First-principles data

Within transition-state theory on HSE06-D3(BJ)//r2SCAN+rVV10, the reaction [C4H10O3P]* + Ru(tmm)(CO)3 → [C4H10O3P]Ru(tmm)(CO)2* + CO (Ru(tmm)(CO)3 = tricarbonyl(trimethylenemethane)ruthenium) at a full inhibitor layer of butylphosphonic acid (bound by BuPO3H2 + H* → PC4H10O3* + H2; 5.1 per nm²) on Si(100) (2×1) reconstructed surface with every dimer atom capped by one H (1.18 nm² cell, gas at 10 Pa) (remark: not checked against measurements; from a constrained structure, not a true saddle; the final products' energy is unknown; with estimated vibrations) is found to have a common logarithm of the net per-site reaction rate in s⁻¹ at 150 °C, competition from other reactions ignored of -69.0, a common logarithm of the net per-site reaction rate in s⁻¹ at 250 °C, competition from other reactions ignored of -55.7 and a common logarithm of the net per-site reaction rate in s⁻¹ at 350 °C, competition from other reactions ignored of -46.6.

Within transition-state theory on ωB97M-V//r2SCAN+rVV10, the reaction C-H* + RuO4 → C-(RuO4·H)* at a full inhibitor layer of butylphosphonic acid (bound by BuPO3H2 + OH* → PC4H10O3* + H2O; 0.7 per nm²) on methyl-terminated amorphous SiO$_2$ with residual OH (2.8 Si-CH$_3$ and 1.4 OH per nm²), a model of SiOCH (1.45 nm² cell, gas at 10 Pa) (remark: not checked against measurements; its electronic state is in doubt; one patch of a glass that a learned potential made; the slab may have a lower form; with estimated vibrations) is found to have a common logarithm of the net per-site reaction rate in s⁻¹ at 150 °C, competition from other reactions ignored of -10.1, a common logarithm of the net per-site reaction rate in s⁻¹ at 250 °C, competition from other reactions ignored of -8.1 and a common logarithm of the net per-site reaction rate in s⁻¹ at 350 °C, competition from other reactions ignored of -6.7.

Within transition-state theory on r2SCAN+rVV10, the reaction N-H* + MoCl5 → N-MoCl4* + HCl at a full inhibitor layer of 1,2,4-triazole (bound by triazole + NH2* → C2H2N3* + NH3; 3.4 per nm²) on amorphous Si$_3$N$_4$ surface with 4.3 NH$_2$ nm⁻² and 4.3 NH nm⁻² (1.16 nm² cell, gas at 10 Pa) (remark: not checked against measurements; its edge-sharing tetrahedra may be unusually reactive; one patch of a glass that a learned potential made; the slab has a lower form; with estimated vibrations) is found to have a common logarithm of the net per-site reaction rate in s⁻¹ at 250 °C, competition from other reactions ignored of -16.5, a common logarithm of the net per-site reaction rate in s⁻¹ at 400 °C, competition from other reactions ignored of -13.2 and a common logarithm of the net per-site reaction rate in s⁻¹ at 550 °C, competition from other reactions ignored of -11.2.

Within transition-state theory on r2SCAN+rVV10, the reaction MoO2Cl* + H2 → MoHO2* + HCl on amorphous TiO2 with 4.1 OH per nm², carrying the product of O-H* + MoO2Cl2 → O-MoO2Cl* + HCl (1.46 nm² cell, gas at 10 Pa) (remark: not checked against measurements; one patch of a glass that a learned potential made; the precursor's own reaction is doubtful) is found to have a common logarithm of the net per-site reaction rate in s⁻¹ at 150 °C, competition from other reactions ignored of -12.6, a common logarithm of the net per-site reaction rate in s⁻¹ at 250 °C, competition from other reactions ignored of -9.7, a common logarithm of the net per-site reaction rate in s⁻¹ at 350 °C, competition from other reactions ignored of -7.8 and a common logarithm of the net per-site reaction rate in s⁻¹ at 450 °C, competition from other reactions ignored of -6.4.

Within transition-state theory on r2SCAN+rVV10, the reaction HfCpCl3 → Hf(C5H5)Cl2* + Cl* (HfCpCl3 = trichloro(cyclopentadienyl)hafnium) at a full inhibitor layer of acetylacetone (enol) (bound by Hacac → C5H7O2* + ½ H2; 2.7 per nm²) on pristine Cu(111) (1.48 nm² cell, gas at 10 Pa) (remark: not checked against measurements; a higher saddle may lie on the way; the inhibitors move aside, over an unknown barrier; the product can fall back, so it assumes a further step that takes 1 s; with estimated vibrations) is found to have a common logarithm of the net per-site reaction rate in s⁻¹ at 150 °C, competition from other reactions ignored of -8.5, a common logarithm of the net per-site reaction rate in s⁻¹ at 250 °C, competition from other reactions ignored of -9.5 and a common logarithm of the net per-site reaction rate in s⁻¹ at 350 °C, competition from other reactions ignored of -10.2.

Within transition-state theory on optB88-vdW//r2SCAN+rVV10, the reaction [C6H17N2Si]* + Ru(EtCp)2 → EtCp* + [C6H17N2Si]Ru(EtCp)* (Ru(EtCp)2 = bis(ethylcyclopentadienyl)ruthenium) at a full inhibitor layer of bis(dimethylamino)dimethylsilane (bound by SiMe2(NMe2)2 → SiC6H17N2* + ½ H2; 1.9 per nm²) on bare Ru(0001) (1.57 nm² cell, gas at 10 Pa) (remark: not checked against measurements; a structure isn't fully relaxed; from a constrained structure, not a true saddle; the final products' energy is unknown; with estimated vibrations) is found to have a common logarithm of the net per-site reaction rate in s⁻¹ at 150 °C, competition from other reactions ignored of -45.0, a common logarithm of the net per-site reaction rate in s⁻¹ at 250 °C, competition from other reactions ignored of -36.7 and a common logarithm of the net per-site reaction rate in s⁻¹ at 350 °C, competition from other reactions ignored of -31.0.

Within transition-state theory on r2SCAN+rVV10, the reaction C2H5O* + H2O → EtOH + OH* at a full inhibitor layer of ethanol (bound by EtOH → C2H5O* + ½ H2; 6.7 per nm²) on clean (100) surface of TiN (1.78 nm² cell, gas at 10 Pa) (remark: this method missed its lab check on layers' densities and losses; the reference surface relaxed to a lower form) is found to have a common logarithm of the net per-site reaction rate in s⁻¹ at 150 °C, competition from other reactions ignored of -0.1, a common logarithm of the net per-site reaction rate in s⁻¹ at 250 °C, competition from other reactions ignored of 1.1, a common logarithm of the net per-site reaction rate in s⁻¹ at 350 °C, competition from other reactions ignored of 1.8 and a common logarithm of the net per-site reaction rate in s⁻¹ at 450 °C, competition from other reactions ignored of 2.3.

The reaction O-H* + Ru(tmm)(CO)3 → O-Ru(CO)3(tmm·H)* (Ru(tmm)(CO)3 = tricarbonyl(trimethylenemethane)ruthenium) at a full inhibitor layer of butylphosphonic acid (bound by BuPO3H2 + OH* → PC4H10O3* + H2O; 4.5 per nm²) on hydroxylated m-ZrO$_2$($\bar{1}$11), bridging OH coverage 4.5 nm⁻² (1.33 nm² cell, gas at 10 Pa) was studied in transition-state theory on optB88-vdW//r2SCAN+rVV10 (remark: not checked against measurements; a structure isn't fully relaxed; from a constrained structure, not a true saddle; other bonds change too; the final products' energy is unknown; the reference layer relaxed to a lower form; with estimated vibrations), where its common logarithm of the net per-site reaction rate in s⁻¹ at 150 °C, competition from other reactions ignored equals -79.3, its common logarithm of the net per-site reaction rate in s⁻¹ at 250 °C, competition from other reactions ignored equals -64.2 and its common logarithm of the net per-site reaction rate in s⁻¹ at 350 °C, competition from other reactions ignored equals -53.9.

Within transition-state theory on r2SCAN+rVV10, the reaction [C6H5N3]* + Mo(CO)6 → [C6H5N3]Mo(CO)5* + CO at a full inhibitor layer of benzotriazole (bound by benzotriazole → C6H5N3*; 2.0 per nm²) on pristine W(110) (1.48 nm² cell, gas at 10 Pa) (remark: not checked against measurements; with estimated vibrations) is found to have a common logarithm of the net per-site reaction rate in s⁻¹ at 150 °C, competition from other reactions ignored of -10.4, a common logarithm of the net per-site reaction rate in s⁻¹ at 250 °C, competition from other reactions ignored of -8.9 and a common logarithm of the net per-site reaction rate in s⁻¹ at 350 °C, competition from other reactions ignored of -7.9.

Within transition-state theory on r2SCAN+rVV10, the reaction [C4H10O3P]* + Mo(cht)(CO)3 → [C4H10O3P]Mo(cht)(CO)2* + CO (Mo(cht)(CO)3 = tricarbonyl(cycloheptatriene)molybdenum) at a full inhibitor layer of butylphosphonic acid (bound by BuPO3H2 + OH* → PC4H10O3* + H2O; 5.4 per nm²), less one molecule per cell, on amorphous Al2O3 with 7.2 OH per nm² (1.11 nm² cell, gas at 10 Pa) (remark: not checked against measurements; an unconfirmed saddle; one patch of a glass that a learned potential made; the reference layer relaxed to a lower form; the separated products may be too high; the slab has a lower form; with estimated vibrations) is found to have a common logarithm of the net per-site reaction rate in s⁻¹ at 150 °C, competition from other reactions ignored of -20.6, a common logarithm of the net per-site reaction rate in s⁻¹ at 250 °C, competition from other reactions ignored of -16.7 and a common logarithm of the net per-site reaction rate in s⁻¹ at 350 °C, competition from other reactions ignored of -14.1.

The reaction O-H* + HfCp(NMe2)3 → O-Hf(C5H5)(NMe2)2* + HNMe2 (HfCp(NMe2)3 = (cyclopentadienyl)tris(dimethylamido)hafnium) at a full inhibitor layer of hexafluoroacetylacetone (enol) (bound by Hhfac + OH* → C5HO2F6* + H2O; 2.5 per nm²), less one molecule per cell, on amorphous HfO2 with 6.7 OH per nm² (1.19 nm² cell, gas at 10 Pa) was studied in transition-state theory on r2SCAN+rVV10 (remark: not checked against measurements; from a constrained structure, not a true saddle; one patch of a glass that a learned potential made; the reference layer relaxed to a lower form; with estimated vibrations), where its common logarithm of the net per-site reaction rate in s⁻¹ at 150 °C, competition from other reactions ignored equals -5.3, its common logarithm of the net per-site reaction rate in s⁻¹ at 250 °C, competition from other reactions ignored equals -5.7 and its common logarithm of the net per-site reaction rate in s⁻¹ at 350 °C, competition from other reactions ignored equals -5.9.

The reaction SiH2(NEt2)2 → C8H21N2Si* + H* (by C-H scission; SiH2(NEt2)2 = bis(diethylamino)silane) at a full inhibitor layer of butanethiol (bound by BuSH → C4H9S* + ½ H2; 5.9 per nm²), less one molecule per cell, on bare Mo(110) (1.54 nm² cell, gas at 10 Pa) was studied in transition-state theory on optB88-vdW//r2SCAN+rVV10 (remark: not checked against measurements; an unconfirmed saddle; assumes that the H is carried off; with estimated vibrations), where its common logarithm of the net per-site reaction rate in s⁻¹ at 150 °C, competition from other reactions ignored equals -13.5, its common logarithm of the net per-site reaction rate in s⁻¹ at 250 °C, competition from other reactions ignored equals -11.6 and its common logarithm of the net per-site reaction rate in s⁻¹ at 350 °C, competition from other reactions ignored equals -10.2.